Computed values

We ran HSE03 on Mo<sub>2</sub>VCsO<sub>8</sub> (space group P-3m1, #164) and found that its largest local magnetic moment (spin contribution) is 1.701 μB. We ran r2SCAN+rVV10 on HfVTi2O8 (space group Cmmm) and found that its largest local magnetic moment (spin contribution) is 0.962 μB. When MnSnO3 (space group R-3) (on the lattice of MnGeO3) is calculated with DFT-PBEsol, the largest local magnetic moment (spin contribution) is 4.197 μB. We ran DFT-PBE on VO (space group R-3m, #166) ([0001] axis strained by +1%, remaining dimensions unchanged) and found that its largest local magnetic moment (spin contribution) is 1.909 μB, its E<sub>strain</sub> is 0.521 meV/atom and its σ<sub>uniaxial</sub> (tensile > 0) is 2.213 GPa.